[RPBE ΔSCF on r2SCAN+rVV10 geometries] clean (110)-oriented RuAl surface, surface Ru atom (bonded to 6 Al and 4 Ru, and to C of the adsorbate; level with the adsorbate-free surface's top heavy atom) beside intact adsorbed COS, adsorbed at an areal density of 1.00/nm² (remark: its lab check passed, but had no case like this; at best metastable, as a reacted form is lower): ΔEB(Ru 3d5/2) relative to the substrate line = 0.22 eV